Calculations on Ba<sub>2</sub>CeO<sub>4</sub> (space group No. 139) with r2SCAN yield a formation energy of -3.22 eV per atom.
With r2SCAN+U+rVV10, we obtain for RbNiInBr<sub>6</sub> (space group No. 149) a formation energy of -1.09 eV per atom.
With r2SCAN, we obtain for WPt<sub>4</sub> (space group No. 87) a formation energy of -0.28 eV per atom.
With r2SCAN, we obtain for La<sub>3</sub>Sb<sub>5</sub>O<sub>12</sub> (space group No. 217) a formation energy of -2.37 eV per atom.
Calculations on C<sub>28</sub>H<sub>12</sub>F<sub>2</sub>I<sub>2</sub>N<sub>4</sub>S<sub>12</sub> (space group No. 2) with r2SCAN+rVV10 yield a formation energy of 0.16 eV per atom.
Calculations on CeU<sub>2</sub>O<sub>7</sub> (space group No. 12) with r2SCAN+U yield a formation energy of -3.50 eV per atom.
Calculations on Y<sub>4</sub>IrAu<sub>3</sub> (space group No. 123) with r2SCAN yield a formation energy of -0.90 eV per atom.
With r2SCAN+rVV10, we obtain for C13H20Br2O5 (space group P1) a formation energy of -0.32 eV per atom.
With r2SCAN, we obtain for Mo<sub>3</sub>Re<sub>2</sub>C (space group No. 213) a formation energy of 0.00 eV per atom.
With r2SCAN+rVV10, we obtain for Rb<sub>2</sub>U<sub>2</sub>TiS<sub>6</sub> (space group No. 12) a formation energy of -1.71 eV per atom.
Calculations on Heusler Co<sub>2</sub>FeSn with r2SCAN yield a formation energy of -0.05 eV per atom.
With r2SCAN, we obtain for Ba<sub>2</sub>YbIrO<sub>6</sub> (space group No. 225) a formation energy of -2.54 eV per atom.
With r2SCAN, we obtain for Y<sub>4</sub>Ru<sub>3</sub>In (space group No. 123) a formation energy of -0.37 eV per atom.
With r2SCAN, we obtain for SrIrGa3Al (space group Pmma) a formation energy of -0.59 eV per atom.
With r2SCAN, we obtain for RbTlF<sub>2</sub> (space group No. 26) a formation energy of -2.36 eV per atom.
Calculations on Ca<sub>2</sub>FeNb<sub>2</sub>O<sub>8</sub> (space group No. 15) with r2SCAN+U yield a formation energy of -2.92 eV per atom.
With r2SCAN, we obtain for Ca<sub>4</sub>Ir<sub>8</sub>P<sub>7</sub> (space group No. 11) a formation energy of -1.00 eV per atom.
Calculations on Ba<sub>6</sub>Au<sub>2</sub>O (space group No. 14) with r2SCAN yield a formation energy of -0.95 eV per atom.
Calculations on Cs<sub>2</sub>LiTlBr<sub>6</sub> (space group No. 225) with r2SCAN+rVV10 yield a formation energy of -1.45 eV per atom.
Calculations on La<sub>4</sub>MgNi<sub>2</sub> (space group No. 9) with r2SCAN yield a formation energy of -0.15 eV per atom.
Calculations on Ti<sub>2</sub>PdC (space group No. 63) with r2SCAN yield a formation energy of -0.76 eV per atom.
With r2SCAN+U+rVV10, we obtain for Cu<sub>3</sub>Mg(OH)<sub>6</sub>Cl<sub>2</sub> (space group No. 164) a formation energy of -1.25 eV per atom.
With r2SCAN, we obtain for VRh<sub>2</sub>Au<sub>2</sub> (space group No. 139) a formation energy of -0.18 eV per atom.
Calculations on Sc2Mg3Pd4 (space group P-3m1) with r2SCAN yield a formation energy of -0.71 eV per atom.
With r2SCAN, we obtain for NiAl4 (space group C2/c) a formation energy of -0.24 eV per atom.
With r2SCAN, we obtain for VFe<sub>4</sub>Sn (space group No. 216) a formation energy of 0.01 eV per atom.
With r2SCAN+U, we obtain for TlSrNpBr6 (space group P-31c) a formation energy of -1.87 eV per atom.
With r2SCAN+rVV10, we obtain for FrRbTe (space group No. 62) a formation energy of -1.22 eV per atom.
Calculations on YRh2Zn4 (space group P42/mnm) with r2SCAN yield a formation energy of -0.51 eV per atom.
Calculations on CaCo<sub>3</sub>Si<sub>7</sub> (space group No. 167) with r2SCAN yield a formation energy of -0.34 eV per atom.
Calculations on Ni<sub>2</sub>Pd<sub>2</sub>SnSi (space group No. 99) with r2SCAN yield a formation energy of -0.46 eV per atom.
Calculations on La<sub>2</sub>AgAuGe<sub>2</sub> (space group No. 156) with r2SCAN yield a formation energy of -0.85 eV per atom.